First-principles data

Task: estimate the r2SCAN result for NiPt12Cu6 (R-3).
Answer: μ_0M_s 0.055 T and spin polarisation P(EF) -9 %

Q: What does r2SCAN+rVV10 give for CrP2Se7Tl (C2)?
A: The zz component of the P electric-field-gradient tensor in its principal axis system is 2.56 ×10²¹ V/m² and the quadrupole asymmetry parameter for phosphorus is 0.18.

Task: estimate the r2SCAN result for BaCuNi2 (R-3m).
Answer: lightness in the CIE L*a*b* color space 78, a* 1, color parameter b* 5 and C* 5

Task: estimate the r2SCAN result for Gd2LiO6Rh (P21/c).
Answer: site-resolved magnetic moment (Gd) 6.84 Bohr magnetons and site-resolved magnetic moment (Rh) -0.88 Bohr magnetons